Simulation summary

RhI2Cl (C2/m) / r2SCAN+rVV10, averaged at 300 K / mean hole mass: 2.17 mₑ
ordered PbI0.5BrCl0.5 (Pmc21) / r2SCAN+rVV10, averaged at 300 K / mean hole mass: 1.38 mₑ